elementary step Si2H6* → 2 SiH3* on a Mo3Si(110) slab with Si termination and 3.7 N(CH3)2/nm² precoverage, supercell area of 1.35 nm² by harmonic transition-state theory on r2SCAN+rVV10//rev-vdW-DF2 (remark: the same calculation in rev-vdW-DF2 missed its lab check on clean surfaces' barriers; the layer rearranges into a higher form than its reference, and a lower one may exist; an adsorbate has partly split; an adsorbed state may be short-lived; the search may have missed a lower arrangement of the layer) => log10 kf(200 °C) in s⁻¹ 10.0, log10 kf(300 °C) in s⁻¹ 10.5, log10 kf(400 °C) in s⁻¹ 10.8
Ag/Ir(111) (single adatom, 3% biaxial compression) by RPBE (remark: not checked against measurements) => Ed (hopping, easiest direction) 0.073 eV
the reaction HCOOH* → CHOH* + O* on Rh(211) precovered with 1.7 (EtCp) per nm², 1.78 nm² cell by r2SCAN+rVV10//rev-vdW-DF2 (remark: not checked against measurements; the slab's lower magnetic state isn't used) => surface reaction energy ΔE, each adsorbate in its own cell -0.37 eV
amorphous indium-gallium oxide (2:1 In:Ga), O atom (bonded to 3 In and 1 Ga; 3.92 Å from the defect) at interstitial H (charge +1; as a hydroxyl; nearest metals In at 2.6 Å, In at 2.8 Å, In at 2.8 Å, Ga at 3.3 Å and In at 3.6 Å) by HSE06 on r2SCAN geometries (remark: such values missed their lab check; a learned potential made the glass) => nuclear quadrupole coupling constant C_Q of ¹⁷O -3.85 MHz
C (carbon) (Fd-3m, No. 227), Na interstitial at the 30° Shockley partial dislocation, Burgers vector 1/6⟨112⟩, line along ⟨110⟩, glide plane (111), core structure: glide set, with its core atoms paired along the line, one defect per 10.1 Å of line by r²SCAN => distance between Na and its closest neighboring atom at the core, charge +1 1.91 Å, Löwdin atomic charge of Na at the dislocation core (defect charge state +1) 0.85 e, distance r from the core center, most stable site, charge state +1 0.1 Å, ΔV/V (Voronoi) of its most favorable site in the clean core (q = +1) 7.5 %
acidic hydrolytic cleavage of the Y-O bond joining Y(OH)2(H2O) and OSi(OH)3 by H3O⁺ in aqueous solution, as a cluster model of yttrium silicate, 3 additional explicit water molecules, 1 M etchant, hydrolysis by ωB97M-V/SMD//B3LYP-D4 (remark: this method missed its lab check; the metal has fewer neighbors than in many solids, so may react far more easily than its film; the metal may hold too few waters; ωB97M-V's barriers on metals are below measured ones; forms with a further bridge, which can be much lower, were left out) => ΔG‡ at 25 °C (maximum rise in G from the reactants or any prior minimum) 51.8 kJ mol⁻¹, lg(k/s⁻¹) per bond from Eyring theory at 25 °C and c(etchant) = 1 mol/L 3.7
regular Si-Si bond with added H and F near the interface of SiO2 on Si(001) (model 3), 1.6 Å on the silicon side of interface no. 1 by TASK (remark: one site in one model; one charge is only metastable; the passivant doesn't stay bonded at the defect; the defect moves or rebonds away from this site; its depth differs with its charge; the same calculation in HSE06 missed its lab check) => defect level (+2/+1) above EV of silicon -1.30 eV
rearranged fluorinated (0001) surface of hexagonal La2O3, with F, after O → 2 F exchange at 5.0 O per nm², 1.20 nm² supercell by RPBE//r2SCAN+rVV10 => change in the vacuum level from the unmodified surface, with potentials aligned deep in the slab 0.59 eV
rutile SnO2 (P42/mnm), Hg on Sn's site, net spin 2 μB at charge 0 and 1 μB at charge -1 by HISS (remark: this method missed its lab check) => acceptor ionization energy (0/−1) 2.00 eV, (0/−1) CTL below the CBM 2.05 eV
gas-phase ion-pair formation e⁻ + Y(vinyl)3 → Y(vinyl)2⁺ + C2H3⁻ + e⁻ by B2GP-PLYP-D3(BJ)//ωB97X-D3(BJ) (remark: not checked against measurements) => thermochemical threshold Eth(0 K) 8.24 eV
α-cristobalite SiO2(101) slab bearing 4.9 single silanols (≡Si-OH) per square nanometer of surface, band of the Si-O stretch of OH bonded to Si (mixed with the motion of the slab's own bonds; the lower in wavenumber of 2 such; 2 modes per cell) at the reacting site after the step O-H* + SiMe3(NC4H8) → O-SiMe2(NC4H8)* + CH4, 1.6 nm² surface cell by PBEsol (remark: not checked against measurements; the product may have lower forms) => infrared intensity per cell for polarization perpendicular to the surface 92 km/mol
Ru(Me-amd)2(CO)2 adsorbed on Al/Ru-terminated RuAl(110), Me-amd: N,N'-dimethylacetamidinate by rev-vdW-DF2 (remark: some starts fell apart, so it may be short-lived) => d_min(O–Ru), adsorbate O to surface Ru 2.24 Å, maximum C–N bond distance in the adsorbate 1.48 Å, C-C bond length of the adsorbed species 1.51 Å, maximum Ru–N bond distance in the adsorbate 2.22 Å, maximum Ru–C bond distance in the adsorbate 2.13 Å, maximum C–O bond distance in the adsorbate 1.25 Å
rearranged form of bare β-Ga2O3(010), then modified (O replaced by 2 Cl: 0.7 per nm²), recoil ejection of GaCl from the surface, kick along the outward normal to the entire GaCl group with the ligands it shares with neighbours, 3 Ga–O and 1 Cl–Ga surface bonds, Ga 0.93 Å beneath the top atom, cell area 1.37 nm², 0 K by r²SCAN => avg. Bader charge (bonded O neighbors, pre-kick) -1.23 e
gaseous Cr(PF3)3, name: tris(trifluorophosphine)chromium by binary-encounter-Bethe (BEB) theory on G0W0 levels//ωB97X-D3(BJ) (remark: not checked against measurements; a ground state's spin is unsure) => total electron-impact ionization cross section at the peak 22.6 Å², electron ionization (EI) cross-section peak energy 106 eV
m-zirconia, vanadium replacing Zr, overall spin moment 0 μB when the defect charge is +1, 1 μB when it is 0 by DD-r2SCAN (remark: such values missed their lab check) => Eem for electron capture at q = +1 (vertical, if radiative) 2.70 eV, vertical photoionisation energy for electron release from charge state 0 5.07 eV
wurtzite AlN (P63mc), K on Al's site, charge -1, spin 1/2, about Cs symmetry, nucleus: Al with 4 N at 1.86 to 1.89 Å, 1.88 Å from the atom with the most spin, mean of 2 alike by HSE06 => ²⁷Al nuclear quadrupole coupling constant (NQCC) -4.88 MHz, quadrupole asymmetry parameter 0.82, Voronoi spin population of the atom -0.004 electrons, integrated s spin density inside the atomic PAW sphere -0.003 electrons, PAW-sphere p spin population of the atom -0.006 electrons, Nd↑ − Nd↓ in the atom's PAW sphere 0.003 electrons